Task: estimate the r2SCAN meta-GGA result for S substitution for Si at the Σ11 (113)[1-10] symmetric tilt GB in fluorite NiSi<sub>2</sub> (substituting on the most compressed Si site, one solute atom per 0.72 nm²) (remark: not checked against measurements).
Answer: solute segregation energy, referenced to a substitutional site in bulk NiSi<sub>2</sub> (negative values favour segregation) -0.02 eV